Simulation summary

compound	symmetry	method	result
Ni1 Pt1	P4/nmm, tetragonal	r²SCAN	absorptive part of the interband relative permittivity at 3 eV 12; absorptive part of the interband relative permittivity at 5 eV 5.2
C1 S2 Te3 Y6	C2/m, monoclinic	r²SCAN	absorptive part of the interband relative permittivity at 0.5 eV 7.4; absorptive part of the interband relative permittivity at 0.75 eV 20; absorptive part of the interband relative permittivity at 1 eV 13; absorptive part of the interband relative permittivity at 1.25 eV 6.5; absorptive part of the interband relative permittivity at 1.5 eV 4.5; absorptive part of the interband relative permittivity at 2 eV 8.2
Rh2 Sc3 Y1	Pmc2_1, orthorhombic	r²SCAN	absorptive part of the interband relative permittivity at 3 eV 15; absorptive part of the interband relative permittivity at 5 eV 7.0
Hf1 Mo1 Pt1 Zr1	F-43m, cubic	r²SCAN	absorptive part of the interband relative permittivity at 0.5 eV 66; absorptive part of the interband relative permittivity at 0.75 eV 62; absorptive part of the interband relative permittivity at 1 eV 46; absorptive part of the interband relative permittivity at 1.25 eV 42; absorptive part of the interband relative permittivity at 1.5 eV 38; absorptive part of the interband relative permittivity at 2 eV 24
Cu1 Pd6 Zn5	Cmmm, orthorhombic	r²SCAN	absorptive part of the interband relative permittivity at 3 eV 9.2; absorptive part of the interband relative permittivity at 5 eV 5.8
Co4 Ga3 Sc1	P4/mmm, tetragonal	r²SCAN	absorptive part of the interband relative permittivity at 0.5 eV 24; absorptive part of the interband relative permittivity at 0.75 eV 23; absorptive part of the interband relative permittivity at 1 eV 17; absorptive part of the interband relative permittivity at 1.25 eV 19; absorptive part of the interband relative permittivity at 1.5 eV 20; absorptive part of the interband relative permittivity at 2 eV 20
Hf1 Mo7	Im-3m, cubic	r²SCAN	absorptive part of the interband relative permittivity at 0.5 eV 59; absorptive part of the interband relative permittivity at 0.75 eV 42; absorptive part of the interband relative permittivity at 1 eV 34; absorptive part of the interband relative permittivity at 1.25 eV 35; absorptive part of the interband relative permittivity at 1.5 eV 33; absorptive part of the interband relative permittivity at 2 eV 33
Bi2 Rh1	C2/m, monoclinic	r²SCAN+rVV10	absorptive part of the interband relative permittivity at 3 eV 17; absorptive part of the interband relative permittivity at 5 eV 8.2
La1 Ni1 Ru1 Si2	I-4m2, tetragonal	r²SCAN	absorptive part of the interband relative permittivity at 0.5 eV 37; absorptive part of the interband relative permittivity at 0.75 eV 30; absorptive part of the interband relative permittivity at 1 eV 28; absorptive part of the interband relative permittivity at 1.25 eV 19; absorptive part of the interband relative permittivity at 1.5 eV 17; absorptive part of the interband relative permittivity at 2 eV 16
Pt2Ge5	C2/c	r²SCAN	absorptive part of the interband relative permittivity at 3 eV 23; absorptive part of the interband relative permittivity at 5 eV 11
Mg4CdIn3	P4/mmm	r²SCAN	absorptive part of the interband relative permittivity at 3 eV 7.1; absorptive part of the interband relative permittivity at 5 eV 1.1
Dy1 Ga2 Ni1	Cmcm, orthorhombic	r²SCAN	absorptive part of the interband relative permittivity at 3 eV 12; absorptive part of the interband relative permittivity at 5 eV 8.9